Calculated properties

When ZrPt2SSe5 (P3m1, trigonal) is calculated with r2SCAN+rVV10, the theoretical E_g^dir is 0.900 eV. We ran r²SCAN on Sr2ScNbO6 (I4/m, tetragonal) and found that its theoretical E_g^dir is 3.531 eV. We ran M06-SX on Pb6S5Se (C2/m) (+1.6% uniaxial strain along [100]) and found that its theoretical E_g^dir is 0.936 eV. When CsRbMg2SbP (P-3m1, trigonal) is calculated with HSE, the theoretical E_g^dir is 1.155 eV. We ran DD-r2SCANH on C3H6N10O3 (P1, triclinic) (pressurized to 2 GPa) and found that its theoretical E_g^dir is 3.549 eV. We ran vdW-DF-cx on CsNaPo (P4/nmm, tetragonal) and found that its theoretical E_g^dir is 1.568 eV. When C26H18N4Ni (Cmc21, orthorhombic) (pressurized to 2 GPa) is calculated with HSE, the theoretical E_g^dir is 2.105 eV. When Al7N2P5 (I-4m2) is calculated with HSE, the theoretical E_g^dir is 1.774 eV and the median energy of optical transitions is 6.080 eV. We ran rVV10 on Zr2Pt2S6TeSe (P1, triclinic) (remark: doubtful: the gap is so narrow that the bands may be crossed or inverted) and found that its theoretical E_g^dir is 0.485 eV. We ran HISS on C2H9N4Te4P (Cc) and found that its theoretical E_g^dir is 1.925 eV and its hole effective mass m_h* harmonically averaged over directions is 0.887 mₑ. We ran GGA-PBEsol on CdSbS2Cl (C2/m, monoclinic) and found that its theoretical E_g^dir is 1.587 eV. We ran DD-PBE0 on C16H4Cl4N4 (P-1, triclinic) (pressurized to 0.5 GPa) and found that its theoretical E_g^dir is 2.945 eV.